First-principles data

| Crystal | Symmetry | Theory | Result |
|---|---|---|---|
| LaCoPO | P4/nmm | r²SCAN | mean Bader basin volume (La) 19.1 Å³; mean Bader basin volume (Co) 12.4 Å³; mean Bader basin volume (P) 21.0 Å³; mean Bader basin volume (O) 12.9 Å³ |
| BaSr<sub>2</sub>CdBr<sub>8</sub> | P2/m | r²SCAN+rVV10 | mean Bader basin volume (Ba) 28.6 Å³; mean Bader basin volume (Sr) 19.8 Å³; mean Bader basin volume (Cd) 17.3 Å³; mean Bader basin volume (Br) 42.2 Å³ |
| AuSb<sub>2</sub>Xe<sub>2</sub>F<sub>12</sub> | P-1 | r²SCAN+rVV10 | mean Bader basin volume (Au) 19.8 Å³; mean Bader basin volume (Sb) 8.3 Å³; mean Bader basin volume (Xe) 38.7 Å³; mean Bader basin volume (F) 15.3 Å³ |
| Hf4GaSb | P4/mcc | r²SCAN | mean Bader basin volume (Hf) 19.2 Å³; mean Bader basin volume (Ga) 21.6 Å³; mean Bader basin volume (Sb) 26.1 Å³ |
| Ca4Pd2Pt | R-3m | r²SCAN | mean Bader basin volume (Ca) 15.1 Å³; mean Bader basin volume (Pd) 39.6 Å³; mean Bader basin volume (Pt) 31.7 Å³ |
| BaHoCuTe<sub>3</sub> | Cmcm | r²SCAN+rVV10 | mean Bader basin volume (Ba) 27.9 Å³; mean Bader basin volume (Ho) 16.9 Å³; mean Bader basin volume (Cu) 16.2 Å³; mean Bader basin volume (Te) 40.8 Å³ |
| In5Se | C2/m | r²SCAN | mean Bader basin volume (In) 27.4 Å³; mean Bader basin volume (Se) 29.0 Å³ |
| RuPd<sub>4</sub>Pt<sub>5</sub> | P4/mmm | r²SCAN | mean Bader basin volume (Ru) 12.9 Å³; mean Bader basin volume (Pd) 14.0 Å³; mean Bader basin volume (Pt) 16.1 Å³ |
| Y<sub>5</sub>NiRh<sub>4</sub> | P4/mmm | r²SCAN | mean Bader basin volume (Y) 14.7 Å³; mean Bader basin volume (Ni) 22.5 Å³; mean Bader basin volume (Rh) 25.4 Å³ |
| Na<sub>4</sub>La<sub>3</sub>NpTe<sub>8</sub> | R-3m | r²SCAN+rVV10 | mean Bader basin volume (Na) 10.3 Å³; mean Bader basin volume (La) 23.5 Å³; mean Bader basin volume (Np) 24.2 Å³; mean Bader basin volume (Te) 50.6 Å³ |
| HfCo<sub>5</sub> | P6/mmm | r²SCAN | mean Bader basin volume (Hf) 13.8 Å³; mean Bader basin volume (Co) 12.5 Å³ |
| C<sub>6</sub>H<sub>8</sub>CdClO<sub>3</sub>P | C2/c | r²SCAN+rVV10 | mean Bader basin volume (Cd) 14.9 Å³; mean Bader basin volume (H) 5.7 Å³; mean Bader basin volume (C) 11.4 Å³; mean Bader basin volume (P) 4.5 Å³; mean Bader basin volume (O) 16.3 Å³; mean Bader basin volume (Cl) 31.1 Å³ |
| PuHfF7 | P21 | r²SCAN+U | mean Bader basin volume (Pu) 17.8 Å³; mean Bader basin volume (Hf) 9.8 Å³; mean Bader basin volume (F) 16.2 Å³ |
| LaPd<sub>8</sub>Cu<sub>4</sub> | I4/mmm | r²SCAN | mean Bader basin volume (La) 19.4 Å³; mean Bader basin volume (Pd) 16.6 Å³; mean Bader basin volume (Cu) 11.5 Å³ |
| TlGaSnSe<sub>3</sub> | Cmcm | r²SCAN+rVV10 | mean Bader basin volume (Tl) 31.2 Å³; mean Bader basin volume (Ga) 14.2 Å³; mean Bader basin volume (Sn) 22.8 Å³; mean Bader basin volume (Se) 33.1 Å³ |
| Y4Se7S | P1 | r²SCAN | mean Bader basin volume (Y) 14.9 Å³; mean Bader basin volume (Se) 26.7 Å³; mean Bader basin volume (S) 28.0 Å³ |
| Ca<sub>2</sub>MgAuN | P4/mmm | r²SCAN | mean Bader basin volume (Ca) 13.6 Å³; mean Bader basin volume (Mg) 7.6 Å³; mean Bader basin volume (Au) 43.7 Å³; mean Bader basin volume (N) 20.6 Å³ |
| Cu<sub>2</sub>V<sub>3</sub>W(PO<sub>4</sub>)<sub>6</sub> | P1 | r²SCAN+U | mean Bader basin volume (Cu) 12.7 Å³; mean Bader basin volume (V) 7.7 Å³; mean Bader basin volume (W) 9.4 Å³; mean Bader basin volume (P) 2.8 Å³; mean Bader basin volume (O) 15.3 Å³ |
| TaMnFeGa | F-43m | r²SCAN | mean Bader basin volume (Ta) 15.9 Å³; mean Bader basin volume (Mn) 12.7 Å³; mean Bader basin volume (Fe) 13.3 Å³; mean Bader basin volume (Ga) 14.9 Å³ |
| Sr<sub>2</sub>Ac<sub>2</sub>S<sub>5</sub> | Cmce | r²SCAN+rVV10 | mean Bader basin volume (Sr) 19.5 Å³; mean Bader basin volume (Ac) 23.1 Å³; mean Bader basin volume (S) 31.0 Å³ |
| LaMg<sub>3</sub>Ag<sub>2</sub> | P6/mmm | r²SCAN | mean Bader basin volume (La) 27.7 Å³; mean Bader basin volume (Mg) 10.9 Å³; mean Bader basin volume (Ag) 39.3 Å³ |
| C<sub>7</sub>H<sub>12</sub>AgNO<sub>3</sub>S | C2 | r²SCAN+rVV10 | mean Bader basin volume (Ag) 21.5 Å³; mean Bader basin volume (C) 7.8 Å³; mean Bader basin volume (O) 17.2 Å³; mean Bader basin volume (N) 13.4 Å³; mean Bader basin volume (H) 6.2 Å³; mean Bader basin volume (S) 19.7 Å³ |
| Sr<sub>5</sub>Zn<sub>4</sub>Ga | P4/mmm | r²SCAN | mean Bader basin volume (Sr) 21.9 Å³; mean Bader basin volume (Zn) 36.3 Å³; mean Bader basin volume (Ga) 38.2 Å³ |
| C<sub>8</sub>H<sub>5</sub>MnO<sub>3</sub> | P2<sub>1</sub>/c | r²SCAN+rVV10 | mean Bader basin volume (Mn) 9.1 Å³; mean Bader basin volume (H) 6.1 Å³; mean Bader basin volume (C) 10.7 Å³; mean Bader basin volume (O) 19.4 Å³ |